Computed values

| formula | symmetry | system | method | result |
|---|---|---|---|---|
| MnO3Cl | No. 36 | 6 GPa | HSE06+D3 | calculated Eg (direct) 2.795 eV |
| Ag2AsOF5 | No. 44 | under biaxial strain of +2% in the (001) plane | DD-RSH-CAM | calculated Eg (direct) 6.528 eV; median optical transition energy 16.36 eV |
| Zn3SSeTe | No. 44 | uniaxial ε_[010] = +3%, ε⊥ = 0 | HSE06@PBE | calculated Eg (direct) 1.783 eV |
| Ca2PtNiO6 | No. 148 | - | mBEEF | calculated Eg (direct) 0.543 eV |